DFT results

compound	space group	system	method	result
ditungsten carbide	P-31m, No. 162	H$_{\mathrm{i}}$ diffusion, at the highest-energy saddle point for 3D diffusion, H coordinated by 4 W and 3 C	r2SCAN meta-GGA	shortest H-W interatomic distance 1.76 angstrom; shortest H-C interatomic distance 2.09 angstrom; distance from H to the nearest ideal W lattice site 1.71 angstrom; H jump distance 2.71 angstrom
tungsten	Pm-3n, No. 223	interstitial hydrogen, other low-energy H position, CN = 4 (W), 1.79 Å to the nearest regular W lattice site	r2SCAN meta-GGA	shortest H-W interatomic distance 1.86 angstrom
tungsten mononitride	Pm-3m, No. 221	interstitial hydrogen, most stable position, H coordination: 6 W	r2SCAN meta-GGA	shortest H-W interatomic distance 2.08 angstrom; distance from H to the nearest ideal W lattice site 2.05 angstrom